First-principles data

PBEsol with a finer k-mesh on r2SCAN+rVV10 geometries gives a wurtzite Al0.67Sc0.33N(0001) capacitor with short-circuited Pt(111) electrodes (8 cation planes thick, ordered alloy with zigzag chains of the rarer cation, fcc Pt strained to fit the film, abrupt single-domain model, with Ti in place of the metal of the electrode's first plane at its top interface) (remark: not checked against measurements; an electrode reconstructed) a net energy change on reversing the polarization from down to up of 2.93 J m⁻².
RPBE on r2SCAN+rVV10 geometries gives the Rh(111)/Pca2_1-Hf0.5Zr0.5O2(111)/Rh(111) junction in short circuit (6 cation planes thick, ordered alloy, fcc Rh strained to fit the film, abrupt single-domain model, polarization counted from cubic fluorite, with 1/2 F added for each outermost cation at its top interface) (remark: not checked against measurements) a net energy change on reversing the polarization from down to up of 0.08 J m⁻².
spin-polarized r2SCAN+rVV10 on geometries relaxed without spin gives a shorted capacitor of polar (Pca21) Hf0.5Zr0.5O2 (001) between Ti-ended TiN(111) electrodes (8 cation planes thick, ordered alloy, rock-salt TiN strained to fit the film, abrupt single-domain model, polarization counted from cubic fluorite, with Al in place of the metal of the electrode's first plane at its top interface) (remark: not checked against measurements) a net energy change on reversing the polarization from down to up of 0.17 J m⁻².
spin-polarized r2SCAN+rVV10 on geometries relaxed without spin gives (001)-oriented polar orthorhombic HfO2 (space group Pca2_1) between short-circuited titanium-terminated TiN(111) electrodes (8 cation planes thick, rock-salt TiN strained to fit the film, abrupt single-domain model, polarization counted from cubic fluorite, with 1/2 F added for each outermost cation at its top interface) (remark: not checked against measurements) a net energy change on reversing the polarization from down to up of -0.21 J m⁻².
PBEsol with a finer k-mesh on r2SCAN+rVV10 geometries predicts that a shorted capacitor of polar (Pca21) Hf0.5Zr0.5O2 (001) on Ti-ended TiN(111) and under Ir(111) (8 cation planes thick, ordered alloy, rock-salt TiN and fcc Ir strained to fit the film, abrupt single-domain model, polarization counted from cubic fluorite) (remark: not checked against measurements; the top electrode is strained by up to 6.9%) has a net energy change on reversing the polarization from down to up of -1.87 J m⁻².
PBEsol with a finer k-mesh on r2SCAN+rVV10 geometries gives a shorted metal-ferroelectric-metal structure of Pca2_1 Hf0.5Zr0.5O2(111) with Ru(0001) as top and bottom electrodes (6 cation planes thick, ordered alloy, hcp Ru strained to fit the film, abrupt single-domain model, polarization counted from cubic fluorite, with Hf in place of all the outermost cations at its top interface) (remark: not checked against measurements) a net energy change on reversing the polarization from down to up of -0.01 J m⁻².
RPBE on r2SCAN+rVV10 geometries gives a shorted metal-ferroelectric-metal structure of Pca2_1 HfO2(001) with Mo(110) as top and bottom electrodes (8 cation planes thick, bcc Mo strained to fit the film, abrupt single-domain model, polarization counted from cubic fluorite, with 1 O removed for each outermost cation at its top interface) (remark: not checked against measurements; an energy is sensitive to the k-mesh) a net energy change on reversing the polarization from down to up of 0.43 J m⁻².